{"compound": "bilayer with ZrSSe on top of PtTeSe", "method": "r²SCAN+rVV10 with HSE06 band edges", "CBM of the top layer relative to the bottom layer [eV]": -0.375}
{"compound": "PbI2 on BiOBr", "method": "r²SCAN+rVV10 with HSE06 band edges", "CBM of the top layer relative to the bottom layer [eV]": 0.601}